Computed values

SrRhGa (space group P4/nmm), (101) facet, thickness t = 15.0 Å / HSE06 hybrid DFT (remark: doubtful: it includes the strain energy of another functional's geometry) / surface formation energy 1.0 J m⁻²